ordered Ta₀.₅Nb₀.₅As₀.₂₅P₀.₇₅ (#8) (biaxially strained by +1.2% in the (010) plane) was studied in PBEsol, where its distance from Nb to its farthest first-shell neighbor equals 2.611 angstrom and its lattice strain Δd/d_0 of the (010) planes equals -0.997 %.
NbHfNO₃ (#4) (biaxially strained by -1% in the (001) plane) was studied in r²SCAN, where its distance from Nb to its farthest first-shell neighbor equals 2.208 angstrom and its lattice strain Δd/d_0 of the (001) planes equals 0.771 %.
Within PBEsol, MoNb (#65) (biaxially strained by +1.5% in the (100) plane) is found to have a distance from Nb to its farthest first-shell neighbor of 2.797 angstrom and a lattice strain Δd/d_0 of the (100) planes of -1.117 %.
Nb2MoReS8 (Pmm2) (+1.6% uniaxial strain along [100]) was studied in PBE+D3(BJ), where its distance from Nb to its farthest first-shell neighbor equals 2.459 angstrom and its average lateral strain equals -0.273 %.
MnNbZr (#74) ([001] axis strained uniaxially by +0.8%) was studied in PBE, where its distance from Nb to its farthest first-shell neighbor equals 3.091 angstrom and its average lateral strain equals -0.314 %.
ordered NbAs₀.₁₂₅P₀.₈₇₅ (#5) (biaxially strained by -0.75% in the (001) plane) was studied in PBE, where its distance from Nb to its farthest first-shell neighbor equals 2.607 angstrom and its lattice strain Δd/d_0 of the (001) planes equals 0.321 %.
Nb3V2N5 (Amm2) was studied in PBEsol, where its distance from Nb to its farthest first-shell neighbor equals 2.186 angstrom.
Y3NbO7 (Cmmm) (at 20 GPa) was studied in r²SCAN, where its distance from Nb to its farthest first-shell neighbor equals 1.949 angstrom and its (V − V_0)/V_0 equals -9.669 %.
NbS₂Cl₂ (#12) ([001] axis strained uniaxially by -2.4%) was studied in PBE+D3(BJ), where its distance from Nb to its farthest first-shell neighbor equals 2.876 angstrom and its average lateral strain equals 0.429 %.
Within r²SCAN, layered perovskite Nb₂Sr₂O₇ (#36) (biaxially strained by -0.5% in the (100) plane) is found to have a distance from Nb to its farthest first-shell neighbor of 2.306 angstrom and a lattice strain Δd/d_0 of the (100) planes of 0.289 %.
ordered Ta₀.₂₅Nb₀.₇₅P (#5) (biaxially strained by +1.5% in the (010) plane) was studied in PBEsol, where its distance from Nb to its farthest first-shell neighbor equals 2.548 angstrom and its lattice strain Δd/d_0 of the (010) planes equals -1.368 %.
Nb2W5 (C2/m) (-1% uniaxial strain along [100]) was studied in PBEsol, where its distance from Nb to its farthest first-shell neighbor equals 2.772 angstrom and its average lateral strain equals 0.323 %.
Within PBE, NbW2Mo (Pmmm) is found to have a distance from Nb to its farthest first-shell neighbor of 2.782 angstrom.
Within PBEsol, WNbO₅ (#38) (biaxially strained by +2.4% in the (001) plane) is found to have a distance from Nb to its farthest first-shell neighbor of 2.014 angstrom and a lattice strain Δd/d_0 of the (001) planes of -1.825 %.
MoNbAs₄ (#8) ([010] axis strained uniaxially by -1.2%) was studied in r²SCAN, where its distance from Nb to its farthest first-shell neighbor equals 3.336 angstrom and its average lateral strain equals 0.300 %.
Within PBE+D3(BJ), MoNb₃S₈ (#8) (biaxially strained by -2.4% in the (100) plane) is found to have a distance from Nb to its farthest first-shell neighbor of 2.462 angstrom and a lattice strain Δd/d_0 of the (100) planes of 0.833 %.